When a-Ge–Sb–Se (17 at.% Ge, 35 at.% Sb and 48 at.% Se) is calculated with r²SCAN+rVV10 (remark: a learned potential made the glass; this method failed its lab check; its conductivities tend to be low), the Allen-Feldman thermal conductivity (100 K) is 0.138 W/(m K), the Allen-Feldman thermal conductivity (150 K) is 0.145 W/(m K), the Allen-Feldman thermal conductivity (200 K) is 0.148 W/(m K), the Allen-Feldman thermal conductivity (250 K) is 0.149 W/(m K), the Allen-Feldman thermal conductivity (400 K) is 0.151 W/(m K) and the Allen-Feldman thermal conductivity (500 K) is 0.151 W/(m K). We ran r²SCAN+rVV10 on a-Hf-Al-Zr-O-N (cation ratio Hf:Al:Zr = 77:15:8, N/(N+O) = 0.42) (remark: a learned potential made the glass; this method failed its lab check; its conductivities tend to be low) and found that its Allen-Feldman thermal conductivity (100 K) is 0.399 W/(m K), its Allen-Feldman thermal conductivity (150 K) is 0.548 W/(m K), its Allen-Feldman thermal conductivity (200 K) is 0.666 W/(m K), its Allen-Feldman thermal conductivity (250 K) is 0.754 W/(m K), its Allen-Feldman thermal conductivity (400 K) is 0.902 W/(m K) and its Allen-Feldman thermal conductivity (500 K) is 0.948 W/(m K). We ran r²SCAN+rVV10 on a-Si-Al-O-N (cation ratio Si:Al = 70:30, N/(N+O) = 0.32) (remark: a learned potential made the glass; this method failed its lab check; its conductivities tend to be low) and found that its Allen-Feldman thermal conductivity (100 K) is 0.474 W/(m K), its Allen-Feldman thermal conductivity (150 K) is 0.726 W/(m K), its Allen-Feldman thermal conductivity (200 K) is 0.914 W/(m K), its Allen-Feldman thermal conductivity (250 K) is 1.05 W/(m K), its Allen-Feldman thermal conductivity (400 K) is 1.30 W/(m K) and its Allen-Feldman thermal conductivity (500 K) is 1.38 W/(m K). When a-Ga–Sb–Te–Se (17 at.% Ga, 15 at.% Sb, 62 at.% Te and 6 at.% Se) is calculated with r²SCAN+rVV10 (remark: a learned potential made the glass; this method failed its lab check; its conductivities tend to be low), the Allen-Feldman thermal conductivity (600 K) is 0.144 W/(m K).